crystal & symmetry & system & functional & ionization potential [eV] \\
\hline
CaMgTe2 (102) & I-42d & - & r²SCAN+rVV10 & 5.68 \\
Ga2GeSe4 (0001) & P-3m1 & - & r²SCAN+D4 & 4.93 \\
HgIn14Ge6S28 (001) & P-1 & - & r2SCAN & 5.68 \\
CuTcO4 & Fd-3m & (111) surface & r²SCAN+U+rVV10 & 6.64 \\
BiMg2VO6 (130) & Cmcm & - & r2SCAN & 5.80 \\
BaTiN2 & P4/nmm & (001) surface & PBEsol & 1.89 \\
Ca5Ta4O15 (0001) & P321 & - & r2SCAN & 5.80 \\
Zn4Sb2O9 (0001) & P-3c1 & - & r2SCAN & 6.59 \\
Ga2Ge2S5 (010) & Pna21 & - & r2SCAN & 5.86 \\
Na2HgCd2Te4 & C2/c & (110) surface & r2SCAN & 5.48 \\
stannite Cu2HgSiTe4 (001) & - & - & r2SCAN & 4.75 \\
VO(PO4) & P4/n & (001) surface & r2SCAN & 8.80 \\